formula; symmetry; system; functional; remark; result; experiment
GeP; -; 2D slab, bilayer, parallel stacking, P above subsurface P; rVV10; -; electron affinity 4.79 eV; -
ScNbC2; P63/mmc; -; TPSS; -; theoretical band gap 0.00 eV; -
Sr2Y2O4IBr; P4mm; superlattice with a 1 + 1 repeat; DD-r²SCANH; -; theoretical band gap 4.87 eV; -
CoCuPtAl2; Pmm2; superlattice with a 1 + 1 repeat; v2-sregTM; -; theoretical band gap 0.00 eV; -
YNi; P63/mmc; -; rev-vdW-DF2; doubtful: it includes the strain energy of another functional's geometry; energy of formation -0.39 eV/atom; -
Cd2ZnHgS4; Pc; superlattice with a 2 + 2 repeat; Stillinger-Weber (force field); -; "shear modulus (Hill average) 32.27 GPa; Young's modulus (Hill average) 83.22 GPa; Poisson's ratio (Hill average) 0.289; longitudinal speed of sound in a polycrystal 4.468 km/s; transverse speed of sound in a polycrystal 2.433 km/s; elastic Debye temperature 281.8 K"; -
MnCoN2; P-4m2; 2 + 2 superlattice; r2SCAN; doubtful; energy of formation -0.13 eV/atom; -
TiWCoAg; Pm; -; BEEF-vdW; -; theoretical band gap 0.00 eV; -
MgHfNbC; P2/m; superlattice with a 1 + 1 repeat; optB86b-vdW; -; density of states within about 0.4 eV of the Fermi level 0.585 states/eV per atom; -
TiWMn; I4mm; -; PBEsol; -; volume 13.8 Å³/atom; -
ZrO2; Pnma; -; HSE06; -; theoretical band gap 5.75 eV; ZrO2 (phase not stated): band gap = 5.8 eV (gate oxide)
HfZr2Rh3; Immm; -; PBEsol; -; energy of formation -0.85 eV/atom; -
K2AgF5; P4/mmm; -; PET-MAD-S 1.6 (machine-learned potential); -; energy of formation -2.13 eV/atom; -
Y4AgAuMg2; P4/mmm; 1 + 1 superlattice; PET-OMat-S (machine-learned potential); -; energy of formation -0.31 eV/atom; -
Hf2Ti2In2AlGa; Pmm2; superlattice with a 2 + 2 repeat; HSE06; -; volume 18.7 Å³/atom; -
Pb2Hg2S3Se; R3m; -; optB88-vdW; doubtful: it includes the strain energy of another functional's geometry; energy of formation -0.51 eV/atom; -